DFT results

r2SCAN+D3(BJ) gives substitutional Hf on the Sc site (Hf$_{Sc}$) in scandium indium nitride (ScIn$_2$N$_3$) (P-3m1) (on 1 of 4 sublattice sites) a calculated widest band gap in the vicinity of the Fermi level of 1.560 eV and a calculated electronic gap between occupied and empty levels of 0.000 eV.
r²SCAN predicts that a (110) slab of intermetallic Y$_4$ZnAl$_3$ (P4/mmm) (film thickness 12.4 Å) has a mean NN distance of 3.076 Å, a slab thickness between the outermost nuclei of 10.40 Å and a smallest interatomic separation of 3.011 Å.
HSE03 gives a (10-10) slab of hcp barium (film thickness 3.8 Å) (remark: doubtful: it includes the strain energy of another functional's geometry) a surface formation energy of 0.4 J/m².
HSE06 predicts that a (001) slab of IrPTe (Pbca) (film thickness 12.2 Å) has a calculated lowest direct bandgap of 1.263 eV.
vdW-DF2 gives a (11-20) slab of lanthanum platinum selenide (La$_2$PtSe) (P6$_3$/mmc) (film thickness 4.1 Å) an electron affinity of 3.6 eV.
r2SCAN+rVV10 predicts that substitutional Ta on the Nb site (Ta$_{Nb}$) in NbMoSeTe$_3$ (P3m1) (on 1 of 4 sublattice sites) (remark: doubtful) has an electronic density of states near the Fermi level (within about 0.4 eV) of 0.338 states/eV per atom and a net magnetic moment of the simulation cell (spin only) of 3.332 Bohr magnetons.
HSE06 predicts that a (101) slab of intermetallic Zr$_5$Fe$_4$Rh (P4/mmm) (film thickness 9.3 Å) has an electron work function of 3.7 eV.
HSE06 predicts that intermetallic LaPt$_4$ (I4/mmm) has a ΔE$_f$ of -0.6 eV/atom.